DFT results

| compound | system | method | remark | mean 2D Young's modulus [N/m] |
|---|---|---|---|---|
| Hf3SnS8 | two-dimensional crystal | r2SCAN | - | 74.47 |
| SnS2 | sheet | PBEsol | - | 91.11 |
| SnSTe | two-dimensional crystal | PET-OMat-S (machine-learned potential) | - | 24.80 |
| Li3ScGa2S6 | two-dimensional crystal | PBEsol | - | 18.77 |
| gallium selenide | two-dimensional crystal | PBE | - | 65.95 |
| mercuric chloride | two-dimensional crystal | PBEsol | - | 10.35 |
| TiZrSnSe6 | two-dimensional crystal | PBEsol | - | 46.42 |
| MoSeTe | two-dimensional crystal | PBEsol | - | 100.7 |
| ZnCl2 | sheet | MACE-MPA-0+D3(BJ) (machine-learned potential) | - | 19.65 |
| CdZnBr4 | sheet | PBEsol | - | 30.41 |
| tungsten ditelluride | two-dimensional crystal | PBE | - | 85.40 |
| bismuth telluride | two-dimensional crystal | r2SCAN+D3(BJ) | - | 56.70 |
| copper(I) bromide | two-dimensional crystal | PBEsol | - | 26.46 |
| CdSnO2 | sheet | PBE | - | 18.51 |
| aluminum nitride | two-dimensional crystal | PBEsol | - | 112.4 |
| TiSSe | sheet | PET-MAD-S 1.6 (machine-learned potential) | - | 64.82 |
| WSeTe | sheet | PBE | - | 99.82 |
| TiS2 | sheet | PBE | doubtful | 62.78 |
| HgGeS2 | two-dimensional crystal | PBEsol | - | 9.08 |
| WSSe | sheet | MACE-MPA-0 (machine-learned potential) | - | 86.64 |
| SnBi2Te4 | two-dimensional crystal | r2SCAN | - | 77.56 |
| HfSSe | two-dimensional crystal | PBE | - | 73.58 |
| Sn2GeS6 | sheet | PET-OMat-S (machine-learned potential) | - | 67.48 |
| hafnium diselenide | two-dimensional crystal | PBEsol | - | 70.06 |